{"compound": "HfZr2In3C6", "space_group": "Pm, No. 6", "method": "rev-vdW-DF2", "remark": "doubtful: it includes the strain energy of another functional's geometry", "energy of mixing from ZrInC2 and HfInC2 in the P2/m structure [meV/atom]": -1.211}